Computed values

Calculations on RhSeSO8 (No. 8) (at 8 GPa) with PBEsol+DMFT yield a largest lasting moment of a d shell in the paramagnet of 0.837 μB and a largest instantaneous moment of a d shell of 1.424 μB.
With PBEsol+DMFT, we obtain for Os2Co3Ge (P-3m1) a largest lasting moment of a d shell in the paramagnet of 0.389 μB, a largest instantaneous moment of a d shell of 1.464 μB and a mass enhancement of the quasiparticles of 1.435.
Calculations on Al2CrV3C2 (No. 156) with PBEsol+DMFT yield a largest lasting moment of a d shell in the paramagnet of 0.262 μB, a largest instantaneous moment of a d shell of 1.929 μB and a mass enhancement of the quasiparticles of 1.232.
Calculations on IrCo2Ni2Al5 (R3m) with PBEsol+DMFT yield a largest lasting moment of a d shell in the paramagnet of 0.429 μB, a largest instantaneous moment of a d shell of 1.345 μB and a mass enhancement of the quasiparticles of 1.500.
With PBEsol+DMFT, we obtain for Mo2CuZnO8 (No. 2) a largest lasting moment of a d shell in the paramagnet of 0.828 μB and a largest instantaneous moment of a d shell of 0.939 μB.
With PBEsol+DMFT, we obtain for FeCoPd4Si10 (C2/m) a largest lasting moment of a d shell in the paramagnet of 0.357 μB, a largest instantaneous moment of a d shell of 1.705 μB and a mass enhancement of the quasiparticles of 1.192.
With PBEsol+DMFT, we obtain for FeNaCs2ClF5 (No. 107) a largest lasting moment of a d shell in the paramagnet of 4.809 μB and a largest instantaneous moment of a d shell of 4.827 μB.
Calculations on VPtSe3Te (Cm) (+3% biaxial strain in the (100) plane) with PBEsol+DMFT yield a largest lasting moment of a d shell in the paramagnet of 1.346 μB and a largest instantaneous moment of a d shell of 2.109 μB.
With PBEsol+DMFT, we obtain for Ni6CoFe (No. 63) a largest lasting moment of a d shell in the paramagnet of 2.541 μB and a largest instantaneous moment of a d shell of 2.761 μB.
With PBEsol+DMFT, we obtain for TiOBr (No. 59) a largest lasting moment of a d shell in the paramagnet of 0.227 μB, a largest instantaneous moment of a d shell of 1.389 μB and a mass enhancement of the quasiparticles of 1.397.
Calculations on MnNbAs (No. 189) with PBEsol+DMFT (remark: not the ground state) yield a largest lasting moment of a d shell in the paramagnet of 1.629 μB and a largest instantaneous moment of a d shell of 2.453 μB.
Calculations on FeTi3S6 (No. 148) with PBEsol+DMFT yield a largest lasting moment of a d shell in the paramagnet of 1.093 μB, a largest instantaneous moment of a d shell of 1.909 μB and a mass enhancement of the quasiparticles of 1.708.
With PBEsol+DMFT, we obtain for Ti2HfN (No. 65) a largest lasting moment of a d shell in the paramagnet of 0.041 μB, a largest instantaneous moment of a d shell of 1.573 μB and a mass enhancement of the quasiparticles of 1.120.
Calculations on Pd7Co (No. 225) with PBEsol+DMFT yield a largest lasting moment of a d shell in the paramagnet of 1.936 μB and a largest instantaneous moment of a d shell of 2.005 μB.
Calculations on RuI3 (C2/m) with PBEsol+DMFT yield a largest lasting moment of a d shell in the paramagnet of 0.636 μB, a largest instantaneous moment of a d shell of 1.478 μB and a mass enhancement of the quasiparticles of 1.720.
With PBEsol+DMFT, we obtain for CoCu2Al4 (R-3m) a largest lasting moment of a d shell in the paramagnet of 0.368 μB, a largest instantaneous moment of a d shell of 1.398 μB and a mass enhancement of the quasiparticles of 1.454.